r²SCAN run on Ag3GaAl2 (space group Pmmn) (remark: metallic, and in good metals electrons carry most of the heat) finished: Pugh's ductility index (B/G) = 2.45, speed of sound (longitudinal) = 4.47 km/s, speed of sound (transverse waves) = 2.30 km/s, average sound velocity = 2.57 km/s, T_Debye = 301 K, κL,min = 0.78 W/(m·K)